Calculated properties

Compound, Space group, System, Functional, Remark, Result
Fe₃NiB₄, "Pm, no. 6", -, DFT (PBEsol), -, total magnetic moment per atom 0.3 μ_B/atom
CsCoTiF7, Cmcm, -, PBE+U, -, highest spin magnetic moment among all atomic sites 2.780 μB
BaSrPCl, "P4/mmm, no. 123", -, DFT-LDA, -, calculated E_gap 0.0 eV
ordered Mg₀.₂₅Zn₀.₇₅O, "P3m1, no. 156", "ε_[0001] = -1%, uniaxial", DFT (PBEsol), doubtful, static dielectric constant 9
Li2SrGeS4, I-42m, -, DFT-LDA, without LO-TO splitting, highest phonon wavenumber at q = 0 (without LO–TO splitting) 402 cm-1
ordered Ge₀.₅Si₀.₅O₂, "C2/c, no. 15", -, HSE06@PBE, -, calculated E_gap 6.1 eV
ordered Mg₀.₂₅Cd₀.₇₅S₀.₅Se₀.₅, "Amm2, no. 38", "+2.4% (010) biaxial strain, out-of-plane dimension fixed", r2SCAN meta-GGA, -, "calculated direct gap Eg,dir 1.526 eV"
HfSi₄C₅, "R3m, no. 160", -, DFT (PBE), -, average volume per atom 12 Å³ per atom